* clean Ge(100)-p(2×2) with buckled dimers, Si atom (in SiH3; bonded to 3 H, and to Ge of the surface) of the adsorbed product of the step SiH3(NiPr2) → SiH3* + NiPr2*, coverage 0.78 per nm²: r2SCAN ΔSCF on r2SCAN+rVV10 geometries (remark: its lab check passed, but had no case like this; the product may have lower forms) Si 2p3/2 binding energy (referenced to the vacuum level of the adsorbate-free surface, calibrated to one measured line) 104.73 eV
* cubic La2O3 (Ia-3), interstitial N: DD-RSH-CAM (remark: a lower state may be missing; r2SCAN misplaces the host's 4f levels; the host's gap may be too wide; this method missed its lab check) (3+/2+) thermodynamic transition level above the valence band edge 1.87 eV, (3+/2+) thermodynamic transition level below the conduction band edge 4.35 eV, (2+/0) thermodynamic transition level above the valence band edge 3.05 eV, (2+/0) thermodynamic transition level below the conduction band edge 3.17 eV, acceptor ionization energy (0/−) 3.73 eV, (0/−) thermodynamic transition level below the conduction band edge 2.49 eV
* amorphous Al2O3 on amorphous SiO2, O atom (bonded to 2 Al at 1.71 to 1.76 Å with an angle of 128°; 3.6 Å from the defect's centre; 3.6 Å into the amorphous Al2O3 from the other interface) at an O vacancy (charge -2; 4.4 Å into the amorphous Al2O3 from the interface) in a stack: r2SCAN ΔSCF on HSE06 geometries (remark: atoms' shifts narrowly missed their lab check; one small model of the interface; includes a wider rearrangement of the stack) ΔEB(O 1s) referenced to the average line position inside the a-Al2O3 layer without the defect -2.36 eV
* monoclinic HfO2, V_O–Mg_Hf pair, on the O site with 3 Hf neighbours at a mean 2.08 Å, net spin 0 μB at charge 0 and 1 μB at charge -1, in a metastable form at charge 0: HISS (remark: this method missed its lab check) acceptor ionization energy (0/−) 5.04 eV, (0/−) thermodynamic transition level below the conduction band edge 1.54 eV